DFT results

crystal & space group & system & method & remark & result \\
\hline
tetragonal Y$_{2}$AsBi & #123 & - & MS2 & - & ΔH$_{f}$ -1.25 eV atom⁻¹ \\
trigonal Li$_{3}$YAs$_{2}$ & #164 & - & GGA-PBEsol & without LO-TO splitting & top zone-centre optical mode 453 1/cm \\
triclinic C$_{18}$H$_{12}$N$_{4}$ & #2 & at 0.5 gigapascals & HSE06+D3(BJ) & doubtful & orientationally averaged effective hole mass (harmonic average) 0.685 m_0 \\
hexagonal KSnSb & #186 & - & LDA & - & ΔH$_{f}$ -0.35 eV atom⁻¹ \\
tetragonal Tl$_{2}$TaSCl$_{5}$ & #107 & - & HSE & - & calculated band gap E$_{g}$ 3.23 eV \\
hexagonal WRh$_{3}$ & #194 & - & HSEsol & - & average DOS within approximately ±0.2 eV of the Fermi level 0.547 states/eV per atom \\
orthorhombic CaSn$_{2}$Te$_{3}$ & #71 & - & MACE-MPA-0 (machine-learned potential) & without LO-TO splitting & top zone-centre optical mode 145 1/cm \\
hexagonal Pd$_{5}$AuSn$_{3}$ & #193 & - & GGA-PBEsol & - & atomic volume 16.8 A^3/atom \\
rhombohedral GdNiSn$_{4}$Ge$_{2}$ & #166 & - & r²SCAN & - & calculated band gap E$_{g}$ 0.00 eV \\
2H-TaS$_{2}$ & - & +2.4% uniaxial strain parallel to [1$\bar{1}$00] & r2SCAN+rVV10 & - & average DOS within approximately ±0.2 eV of the Fermi level 0.774 states/eV per atom; E$_{strained}$ − E$_{unstrained}$ 6.509 meV atom⁻¹; σ$_{uniaxial}$ (tensile > 0) 4.352 GPa \\
MnCo2Pt5 & Cmmm & - & LDA & - & average DOS within approximately ±0.2 eV of the Fermi level 1.199 states/eV per atom; spin polarization ratio near the Fermi energy -4.54 %; highest spin moment of any atom 3.220 μ_B \\
Hf7Te & Fm-3m & - & BEEF-vdW & - & ΔH$_{f}$ -0.06 eV atom⁻¹ \\
trigonal PtTeSe & #164 & - & r²SCAN & - & average DOS within approximately ±0.4 eV of the Fermi level 0.325 states/eV per atom \\
Y2InAlN4 & C2/m & - & GGA-PBEsol & - & polycrystalline shear wave velocity 3.768 km s⁻¹; Debye temperature from elastic constants 541.4 K \\
Cs6BiSbSe6 & R3m & on the lattice of Cs6BiSbTe6 & r²SCAN & - & calculated minimum direct band gap 2.103 eV \\
trigonal Pd$_{2}$Ni & #164 & - & PET-OMat-S (machine-learned potential) & without LO-TO splitting & top zone-centre optical mode 236 1/cm \\